With r2SCAN+rVV10, we obtain for MgCN2 [R-3m] a magnetic moment of 0.00 Bohr magnetons per atom.
Calculations on fluorite-type PtSn₂ with DFT-PBE yield a magnetic moment of 0.00 Bohr magnetons per atom.
With DFT-PBE, we obtain for Ag1 B1 F4 [I4₁/a] a magnetic moment of 0.00 Bohr magnetons per atom.
With DFT-PBE, we obtain for RbCu2TaSe4 [Ama2] a magnetic moment of 0.00 Bohr magnetons per atom.
With DFT-PBE, we obtain for Ca2 Ni1 O6 W1 [P2₁/c] a magnetic moment of 0.00 Bohr magnetons per atom.
With DFT-r2SCAN, we obtain for Na1 O6 Os1 U1 [P2₁] a magnetic moment of 0.00 Bohr magnetons per atom.
With HSE06+D3, we obtain for perovskite BiInO₃ [Pna2₁] a magnetic moment of 0.00 Bohr magnetons per atom.
With DFT-r2SCAN, we obtain for ordered CsIn₀.₅Ga₀.₅Te₂ [I4̄2m] a magnetic moment of 0.00 Bohr magnetons per atom.
Calculations on Ca5 Sn3 [I4/mcm] with DFT-r2SCAN yield a magnetic moment of 0.00 Bohr magnetons per atom.
Calculations on TiP-type HfP with DFT-r2SCAN yield a magnetic moment of 0.00 Bohr magnetons per atom.
With DFT-PBE, we obtain for B2 Ni3 Zr1 [P6̄2m] a magnetic moment of 0.00 Bohr magnetons per atom.
Calculations on Cr2 Mn1 Se4 [Fd3̄m] with DFT-HSE06 yield a magnetic moment of 1.57 Bohr magnetons per atom.
With r2SCAN+rVV10, we obtain for Ag2 Cu1 Te2 Tl1 [P1̄] a magnetic moment of 0.00 Bohr magnetons per atom.
With r2SCAN+D3, we obtain for Na2(OH)2·H2O [Amm2] a magnetic moment of 0.00 Bohr magnetons per atom.
With r2SCAN+U, we obtain for Mn5 O6 [C2/m] a magnetic moment of 0.45 Bohr magnetons per atom.
With r2SCAN+D4, we obtain for C5H10O3Se2 [P1] a magnetic moment of 0.00 Bohr magnetons per atom.